We ran HSE06 on r2SCAN geometries on a Ga atom (bonded to 4 O; 3.48 Å from the defect) at interstitial H (charge -1; as H on metal; nearest metals In at 1.7 Å, Ga at 3.1 Å, Ga at 3.5 Å, Zn at 3.7 Å and Ga at 3.7 Å) in amorphous InGaZnO4 of low density (5.24 g/cm³) (remark: such values missed their lab check; a learned potential made the glass; usually not the lowest form at this charge) and found that its C_Q (e²qQ/h) of ⁷¹Ga is 15.6 MHz.